DFT results

At the SevenNet-l3i5 (machine-learned potential) level, Pd_Ru in Pt1 Ru3 (P63/mmc) (1 in 18) shows a ΔE_sub of 0.38 eV.

According to MACE-MPA-0 (machine-learned potential), V_Tl (q = 0) (12-fold site) in Br1 Te2 Tl5 (I4/mcm) (32-atom cell, from the pure elements) (remark: doubtful: a label or description may not fit the structure that was computed) has a formation enthalpy of 0.62 eV.

According to DFT-PBEsol, the (001) facet of Pu1 Si1 (Pnma) (11.2 Å film) has a surface energy of 1.48 J/m^2.

At the DFT-PBEsol level, Ge_N (site 1 of 2) in α-SrCN2 (Pnma) (1 in 16) shows a total spin magnetic moment of the cell of 1 μB and a maximum local spin moment of 0.100 μB.